We ran HISS on the (100) surface plane of Ga5N2P2As (space group Imm2, orthorhombic) (7.3 Å slab) and found that its electron affinity is 3.73 eV.
We ran DFT-HSE06 on a neutral Nb-on-Ga antisite in Nb2Co2GaBi (space group I-42d) (24-atom cell, from the pure elements) (remark: doubtful: it includes the strain energy of another functional's geometry) and found that its formation energy is 2.93 eV.
We ran DFT-HSE06 on the (001) surface plane of Nb-Co compound NbCo (space group Pnma, orthorhombic) (5.0 Å slab) (remark: doubtful: it includes the strain energy of another functional's geometry) and found that its surface energy is 2.51 J/m2.
We ran r2SCAN+rVV10 on Mn substituting for Ge in scheelite-type hafnium germanate (1 in every 4 substituted) (remark: doubtful: it includes the strain energy of another functional's geometry) and found that its substitution energy is 0.62 eV.
When the magnesium bismuth fluoride MgBi2F12 (space group P-1, triclinic) is calculated with r2SCAN+D3(BJ), the mean electron effective mass is 0.96 m_e.
We ran DFT-r2SCAN on the Mg-Zn compound Mg5Zn (space group P4/mmm, tetragonal) and found that its density of states within about 0.4 eV of the Fermi level is 0.375 states/eV per atom.
When a neutral H interstitial defect in La-Pd-Ga compound LaPdGa (space group P-6m2, hexagonal) (36-atom host supercell) is calculated with DFT-PBEsol, the density of states within about 0.4 eV of the Fermi level is 0.745 states/eV per atom.
When K substituting for Ba (7-fold site) in Ba-Zn-Ga compound Ba3Zn3Ga (space group P-1, triclinic) (1 in every 12 substituted) is calculated with optB88-vdW (remark: doubtful: it includes the strain energy of another functional's geometry), the substitution energy is 0.56 eV.
We ran DFT-r2SCAN on neutral interstitial Cd in magnesium cadmium zinc oxide MgCd4Zn3O8 (space group P3m1, trigonal) (48-atom host supercell) and found that its calculated gap between filled and empty levels is 0.000 eV.
We ran PET-MAD-S 1.6 (machine-learned potential) on La4PtSeTe2 (space group Imma, orthorhombic) and found that its bulk modulus is 59 GPa.
When Sn substituting for Ge in HfPtGe (space group Pnma) (1 in 8) is calculated with GAM, the substitution energy is 1.18 eV.
We ran MACE-MPA-0+D3(BJ) (machine-learned potential) on a neutral H vacancy (site 1 of 2) in Rb2H2SeO2Cl4 (space group Cmc21) (44-atom cell, from the pure elements) and found that its formation energy is 2.99 eV.
We ran DFT-r2SCAN on Rh substituting for Hf in baddeleyite-type hafnium(IV) oxide (1 in every 8 substituted) and found that its net spin moment of the cell is 1 μB and its largest spin moment on one atom is 0.505 μB.
When a thin (101)-oriented layer of Ti4SiBi2 (thickness ≈ 9 Å, indices referred to the ordered cell) is calculated with GAM, the calculated band gap is 0.00 eV.
We ran DFT-HSE06 on the (001) surface plane of pyrite-type SiN2 (8.9 Å slab) and found that its share of 589 nm light that the free film absorbs is 0.000 % and its share of 193 nm light that the free film absorbs is 2.645 %.
When CsRbSrSn2S4 (space group Cm, monoclinic) is calculated with DFT-r2SCAN, the mean electron effective mass is 0.43 m_e.
We ran DFT-r2SCAN on a neutral Nb vacancy (6-fold site) in Nb4InC2O (space group P-6m2) (32-atom cell) and found that its mean outward shift of the defect site's first shell of neighbours is 0.060 Å and its largest shift of a host atom is 0.160 Å.
We ran DFT-r2SCAN on Y4N2BrCl5 (space group Cm, monoclinic) and found that its hole mass (harmonic mean over directions) is 2.612 m_e and its energy of mixing from Y2NCl3 and Y2NBr3 in the C2/m structure is -2.456 meV/atom.
We ran DFT (LDA) on Ti3NSe (space group Cmcm, orthorhombic) and found that its density of states within about 0.4 eV of the Fermi level is 0.643 states/eV per atom.
We ran mBEEF on Zr substituting for Nb (site 2 of 2) in Ta2Nb3CN4 (space group P-6m2, hexagonal) (1 in every 12 substituted) and found that its density of states within about 0.4 eV of the Fermi level is 0.348 states/eV per atom.
We ran DFT-r2SCAN on the (11-20) surface of CaCuSb (space group P63/mmc) (6.6 Å film) and found that its mean distance to the nearest neighbour is 2.697 Å, its distance between the film's outermost nuclei is 4.817 Å and its shortest distance between two atoms is 2.478 Å.
We ran DFT-HSE06 on Ge substituting for Bi in a sheet of BiSb3S3Te3 (1 in every 4 substituted) (remark: doubtful: a missing or small moment may come from starting with too little spin, or none) and found that its calculated widest gap near the Fermi level is 0.826 eV and its calculated gap between filled and empty levels is 0.000 eV.
When Au substituting for Ag in Sr-Sc-Ag compound SrScAg2 (space group P4/mmm, tetragonal) (1 in every 16 substituted) is calculated with r2SCAN+SOC (remark: doubtful: it includes the strain energy of another functional's geometry), the substitution energy is -1.29 eV.
As measured, Rb2TaCl6 (phase not stated) has a formation enthalpy of -1669 kJ/mol, or -1.922 eV/atom (single crystal, 298 K). We ran DFT-PBEsol on the rubidium tantalum chloride Rb2TaCl6 (space group Fm-3m, cubic) and found that its formation energy is -1.68 eV/atom.